DFT results

DFT (r2SCAN) gives the (111) face of Sc3PdCu in P4/nmm, no. 129 a work function of 3.30 eV.

r²SCAN+rVV10 predicts that the (100) surface of Zn3SbTe2 in Imm2 has a work function of 5.49 eV.

r²SCAN+rVV10 gives the (130) surface of Zr3InN in Cmcm a work function of 3.81 eV.

DFT (r2SCAN) gives the (110) face of Mo5As4 in I4/m, no. 87 a work function of 4.19 eV.

r²SCAN+rVV10 predicts that the (0001) surface of Au3In in P63/mmc has a work function of 4.85 eV.

DFT (r2SCAN) gives the (221) surface of ScNi2Al in Fm-3m (no spin) a work function of 3.60 eV.

DFT (r2SCAN) predicts that the (112) face of HfTiSb in I4/mmm, no. 139 has a work function of 4.01 eV.

DFT (r2SCAN) gives the (021) face of C49 TiSi2 in Cmcm, no. 63 a work function of 4.85 eV. Experiment gives TiSi2 (Fddd) a work function of 3.95 eV.

r²SCAN+rVV10 gives the (111) face of Pd9As8 in Fm-3m, no. 225 a work function of 4.86 eV.

DFT (r2SCAN) predicts that the (10-10) face of Ru2Si in P-62m, no. 189 has a work function of 4.60 eV.

DFT (r2SCAN) gives the (100) face of Ti3Si2 in P4/mbm, no. 127 a work function of 3.89 eV.

DFT (r2SCAN) gives the (001) face of Ge3Se5 in Pmmn, no. 59 a work function of 4.82 eV.